Simulation summary

N on O's site next to interstitial H in cubic Y2O3 [Ia-3] (charge -1, spin 1/2, about C1 symmetry, nucleus: H with 1 N at 1.03 Å and 3 Y at 2.37 to 2.53 Å, part of the defect, 2.53 Å from the atom with the most spin) was studied in DD-PBE0 on HSE06 geometries (remark: this charge is never the stable one), where its isotropic component of the ¹H hyperfine tensor equals -0.39 MHz, its ¹H dipolar hyperfine coupling T (A∥ = a_iso + 2T) equals 0.90 MHz and its site spin magnetisation (Voronoi-cell integration) equals 0.002 electrons.
A substitutional F impurity at the O site adjacent to an interstitial H atom in polar orthorhombic hafnium oxide [#29] (charge -1, spin 1/2, on the O site with 3 Hf at a mean 2.10 Å, about C1 symmetry, nucleus: H with 3 Hf at 1.98 to 2.19 Å, 1 F at 2.09 Å and 1 O at 2.22 Å, part of the defect, 1.98 Å from the atom with the most spin) was studied in r2SCAN on HSE06 geometries (remark: this charge is never the stable one; the electron may be partly the host's own), where its isotropic component of the ¹H hyperfine tensor equals -19.8 MHz, its ¹H dipolar hyperfine coupling T (A∥ = a_iso + 2T) equals 5.73 MHz and its site spin magnetisation (Voronoi-cell integration) equals 0.082 electrons.